First-principles data

1. CuIrZn4 [I4/mmm, tetragonal]: GGA-PBEsol average volume per atom 16.1 A^3/atom
2. CaMgGe [F-43m], on the lattice of CaMgSi: DD-r2SCANH calculated minimum vertical band gap 1.785 eV
3. C4Si3Ti [Pmm2, orthorhombic], -0.5% equibiaxial strain in (001): HSE calculated band gap Eg 2.14 eV
4. AlCo6P4 [P-6m2, hexagonal]: PET-OMat-S (machine-learned potential) isotropic shear modulus μ (Hill approximation) 78.52 GPa, Hill-averaged Young's modulus 209.1 GPa, elastic stiffness constant C11 339.4 GPa, elastic stiffness constant C12 141.1 GPa, elastic stiffness constant C13 154.5 GPa, elastic stiffness constant C33 282.4 GPa
5. FeO6OsSr [P312, trigonal]: GGA-PBEsol (remark: doubtful) net magnetic moment μ 0.00 Bohr magnetons per atom
6. Li3N [Pm-3m]: MACE-MPA-0 (machine-learned potential) lowest optical-branch frequency at the BZ center (negative for an imaginary mode) 224.1 cm⁻¹
7. IrMnNbRu [F-43m, cubic], +0.5% equibiaxial strain in (111): PBEsol+DMFT largest long-lived d-shell local moment in the paramagnetic state 3.915 μ_B, maximum equal-time d-shell moment 4.021 μ_B
8. GaOSc3 [P63/mmc, hexagonal]: GGA-PBEsol average DOS within approximately ±0.2 eV of the Fermi level 1.039 states/eV per atom, isotropic shear modulus μ (Hill approximation) 65.25 GPa, Hill-averaged Young's modulus 160.0 GPa, structural energy difference relative to the Pm-3m form 69.52 meV per atom, Poisson's ratio (Hill) 0.226, longitudinal sound speed in the polycrystalline material 6.377 km/s
9. B4ScTi [P6/mmm, hexagonal]: r²SCAN theoretical density 4.075 g/cc, average distance from each atom to its closest neighbor 2.001 angstrom, cell parameter a 3.073 angstrom, lattice constant c 6.780 angstrom, mean Ti-site bond distance (CN = 12) 2.389 angstrom
10. AgKO4Zn3 [Cm, monoclinic]: MACE-MPA-0 (machine-learned potential) (remark: without LO-TO splitting) top zone-centre optical mode 522 cm⁻¹
11. KCaScF6 [P-6]: HSE formation enthalpy -3.78 eV per atom
12. CaO2Sr [P4/nmm, tetragonal], 2/2 superlattice: DFT-LDA (remark: doubtful) electron effective mass 0.53 m_e
13. Hf3NbC4 [P4/mmm]: WC formation enthalpy -0.92 eV per atom
14. Co2Si6W [C222, orthorhombic]: r²SCAN average DOS within approximately ±0.2 eV of the Fermi level 0.704 states/eV per atom
15. Pt2Si2Zn [C2/m, monoclinic]: r²SCAN theoretical density 10.59 g/cc, average distance from each atom to its closest neighbor 2.459 angstrom, cell parameter a 5.480 angstrom, cell parameter along the b axis 6.836 angstrom, lattice constant c 4.506 angstrom, angle between the a and c axes of the conventional cell 108.0 degrees
16. AgBa2Cu2 [R-3m, rhombohedral]: GGA-PBEsol formation enthalpy -0.01 eV per atom